Calculated properties

Crystal, Space group, System, Functional, Eu Mössbauer isomer shift with respect to EuF3 [mm/s], Europium nuclear quadrupole coupling e²Qq [mm/s], Main component Vzz of the EFG tensor at Eu [×10²¹ V/m²], (Vxx − Vyy)/Vzz at the Eu site
tetragonal EuCo9Si2, I41/amd, 151Eu Mössbauer spectrum, r2SCAN meta-GGA, -3.1, 1.87, 1.49, 0.00
trigonal CaEuCu2Sb2, P-3m1, 151Eu Mössbauer spectrum, r2SCAN meta-GGA, -11.0, -1.14, -0.91, 0.00
cubic Eu3CdO, Pm-3m, 151Eu Mössbauer spectrum, r2SCAN+rVV10, -7.2, -25.40, -20.2, 0.00
tetragonal EuFe4Al8, I4/mmm, 151Eu Mössbauer spectrum, r2SCAN meta-GGA, -5.2, 13.37, 10.6, 0.00